Crystal	Symmetry	Case	Method	Remark	Result
tungsten (W)	No. 229	bismuth replacing tungsten at the 71-degree mixed (1/2)⟨111⟩ dislocation, b = 1/2⟨111⟩, line direction ⟨111⟩, slip plane (110), defect spacing of 8.2 Å along the line	DFT-PBEsol	-	shortest interatomic distance to Bi in the bulk crystal 2.8 Å; Löwdin partial charge of Bi in bulk material 0.06 e
Si(110) surface with its remaining dangling bonds terminated by H	-	reaction AsH3(g) → AsH2* + H* (dissociative adsorption) at two bonded surface atoms (bare Ge and bare Ge), surface cell area 1.25 nm²	transition-state theory on HSE06-D3(BJ)//r2SCAN+rVV10	r2SCAN+rVV10 missed its lab check on barriers	log₁₀ of the first-order rate constant for reaction from the adsorbed state, in s⁻¹, at 800 °C 9.7; log₁₀ of the first-order rate constant for reaction from the adsorbed state, in s⁻¹, at 1000 °C 10.1
4H-SiC(0001), with one H on each top Si atom	-	reaction Si-H* + SiMe3(NMe2) → Si-NMe2* + SiHMe3 (SiMe3(NMe2) = (dimethylamino)trimethylsilane), 0.98 nm² cell	optB88-vdW//r2SCAN+rVV10	not checked against measurements; on the hexagonally stacked one of this polytype's two terraces	adsorbed-product state energy with respect to the isolated reactants -0.12 eV; reaction energy from the separated reactants to the separated products 0.32 eV; reaction energy for desorption of the gaseous product 0.44 eV
dissociation of adsorbed CH3CHOH into adsorbed CH2CHOH and H on Rh(111)	-	-	harmonic transition-state theory on RPBE//rev-vdW-DF2	-	base-10 logarithm of the forward reaction rate constant in s⁻¹ at 200 °C 6.2; base-10 logarithm of the forward reaction rate constant in s⁻¹ at 300 °C 7.3; base-10 logarithm of the forward reaction rate constant in s⁻¹ at 400 °C 8.1; log10 of the reverse rate constant in s⁻¹ at 300 °C, per site at unit coverages 7.2